1. reaction Ru(CH3C(CH)CHC(CH2)CH3)* → Ru* + CH3C(CH)CHC(CH2)CH3* on Ru(10-15) precovered with 13.3 O per nm², surface cell area 1.35 nm²: r²SCAN+rVV10//rev-vdW-DF2 (remark: the same calculation in rev-vdW-DF2 missed its lab check on clean surfaces' barriers; the layer rearranges into a higher form than its reference, and a lower one may exist; the search may have missed a lower arrangement of the layer; the clean surface was searched harder than the layer; it binds differently on the clean surface) ΔETS relative to the clean surface (gas-phase reference for both) 6.82 eV
2. reaction Al(CH3)2Cl* → Al(CH3)2* + Cl* on Al-terminated γ-TiAl(110) precovered with 6.6 I per nm², surface cell area 1.37 nm²: RPBE//rev-vdW-DF2 (remark: the surface itself rearranges; the layer rearranges into a higher form than its reference, and a lower one may exist; may include a further rebuilding of the surface; it binds differently on the clean surface) ΔETS relative to the clean surface (gas-phase reference for both) 1.11 eV
3. SiHCl3* → SiCl3* + H* on the Si-terminated tetragonal WSi2(112) surface with 4.8 CH3/nm² preadsorbed, surface cell area 1.24 nm²: RPBE//rev-vdW-DF2 (remark: the layer rearranges into a higher form than its reference, and a lower one may exist; it binds differently on the clean surface) ΔETS relative to the clean surface (gas-phase reference for both) 1.72 eV
4. bond cleavage in HCHO* yielding HCO* and H* on the (111) facet of Ir after preadsorption of 1.9 C5H4Et per nm², surface cell area 1.61 nm²: r²SCAN+rVV10//rev-vdW-DF2 (remark: the same calculation in rev-vdW-DF2 missed its lab check on clean surfaces' barriers; the saddle is mainly another motion than the bond's breaking; the clean surface's cell may differ in width; the clean surface's value is doubtful) ΔETS relative to the clean surface (gas-phase reference for both) -0.01 eV
5. Ni(CO)4* → Ni(CO)3* + CO* on the (110) face of NiAl, Al/Ni-terminated, with 4.3 CO nm⁻² preadsorbed, surface cell area 0.94 nm²: rev-vdW-DF2 (remark: this method missed its lab check on clean surfaces' barriers; the clean surface was searched harder than the layer; the clean surface's value is doubtful) ΔETS relative to the clean surface (gas-phase reference for both) 0.32 eV
6. elementary step HCOOH* ⟶ HCOO* + H* on a Rh(111) surface precovered with hexafluoroacetylacetonate at 1.3 nm⁻², 1.57 nm² cell, hfac: hexafluoroacetylacetonate: RPBE//rev-vdW-DF2 (remark: the clean surface's value is doubtful; the clean surface's cell may differ in width) ΔETS relative to the clean surface (gas-phase reference for both) 0.16 eV
7. transfer of one hydrogen atom from SiH2I2* to the surface, leaving SiHI2*, on CoSi(100) (Co/Si-terminated, 4.3 preadsorbed PF3/nm²), surface cell area 1.17 nm²: RPBE//rev-vdW-DF2 (remark: it binds differently on the clean surface; the clean surface's value is doubtful) ΔETS relative to the clean surface (gas-phase reference for both) 2.02 eV
8. reaction Si2Cl6* → 2 SiCl3* on Si-terminated PtSi(011) (axes b < a < c) precovered with 3.8 PF3 per nm², surface cell area 1.58 nm²: optB88-vdW//rev-vdW-DF2 (remark: the same calculation in rev-vdW-DF2 missed its lab check on clean surfaces' barriers; the layer has a lower arrangement that the search missed; the surface itself rearranges; only an estimate, as no saddle converged; the clean surface's value is doubtful; it binds differently on the clean surface) ΔETS relative to the clean surface (gas-phase reference for both) 0.38 eV
9. reaction MoHCp(CO)3* + O* → MoH(CO)3* + cyclo[CH(O)CHCHCHCH]* on Mo(110) precovered with 11.4 O per nm², surface cell area 1.75 nm²: r²SCAN+rVV10//rev-vdW-DF2 (remark: the same calculation in rev-vdW-DF2 missed its lab check on clean surfaces' barriers; the layer has a lower arrangement that the search missed; the barrier may be far too high, as the path may not begin at the reactant's lowest pose; only an estimate, as no saddle converged; the clean surface's cell may differ in width; the clean surface's value is doubtful) ΔETS relative to the clean surface (gas-phase reference for both) 4.12 eV
10. reaction Ni(tmeda)Cl2* → Ni(CH3N(CH2)CH2CH2N(CH3)CH3)Cl2* + H* on Ni/Si-terminated NiSi(111) precovered with 2.6 H per nm², 1.54 nm² cell, tmeda: tetramethylethylenediamine: rev-vdW-DF2 (remark: this method missed its lab check on clean surfaces' barriers; only an estimate, as no saddle converged; it binds differently on the clean surface) ΔETS relative to the clean surface (gas-phase reference for both) 1.03 eV
11. the reaction Ti(N(CH3)2)3(Cp)* → Ti(N(CH3)2)2(Cp)* + N(CH3)2* on Si-terminated C54-TiSi2(111) precovered with 2.8 (Cp) per nm², 1.82 nm² cell: optB88-vdW//rev-vdW-DF2 (remark: the same calculation in rev-vdW-DF2 missed its lab check on clean surfaces' barriers; it binds differently on the clean surface) ΔETS relative to the clean surface (gas-phase reference for both) 1.00 eV
12. the reaction SiH3CH3* → CH3* + SiH3* on Si-terminated CoSi2(111) precovered with 5.4 CH3 per nm², 1.12 nm² cell: rev-vdW-DF2 (remark: this method missed its lab check on clean surfaces' barriers; the surface itself rearranges; it binds differently on the clean surface) ΔETS relative to the clean surface (gas-phase reference for both) 0.05 eV
13. TaF5* dissociation into TaF4* and F* on Si-terminated TaSi2(10-12) with 13.8 preadsorbed H atoms per nm², surface cell area 1.53 nm²: optB88-vdW//rev-vdW-DF2 (remark: the same calculation in rev-vdW-DF2 missed its lab check on clean surfaces' barriers; the layer rearranges into a higher form than its reference, and a lower one may exist; it binds differently on the clean surface) ΔETS relative to the clean surface (gas-phase reference for both) 0.56 eV
14. the reaction Al(C2H5)3* → Al(C2H5)2* + C2H5* on Al/Sc-terminated Al3Sc(111) precovered with 5.2 C2H5 per nm², 1.16 nm² cell: rev-vdW-DF2 (remark: this method missed its lab check on clean surfaces' barriers; the layer rearranges into a higher form than its reference, and a lower one may exist; it binds differently on the clean surface) ΔETS relative to the clean surface (gas-phase reference for both) 2.59 eV
15. reaction Si3H8* → SiH3SiHSiH3* + H* on Si-terminated MnP-type RhSi(011) (axes b < a < c) precovered with 4.4 PF3 per nm², surface cell area 1.58 nm²: r²SCAN+rVV10//rev-vdW-DF2 (remark: the same calculation in rev-vdW-DF2 missed its lab check on clean surfaces' barriers; the clean surface was searched harder than the layer; it binds differently on the clean surface) ΔETS relative to the clean surface (gas-phase reference for both) 0.22 eV
16. the reaction Si3H8* → SiH3SiH2SiH2* + H* on Si-terminated Mo3Si(110) precovered with 17.0 O per nm², 1.35 nm² cell: rev-vdW-DF2 (remark: this method missed its lab check on clean surfaces' barriers; the layer has a lower arrangement that the search missed; the surface itself rearranges; counts from the reactant's rearranged layer; the top may be too high, as its layer is in a higher form than the reactant's; the search may have missed a lower arrangement of the layer; may include a further rebuilding of the surface; a lower path, on which other bonds change too, may exist; it binds differently on the clean surface) ΔETS relative to the clean surface (gas-phase reference for both) 2.49 eV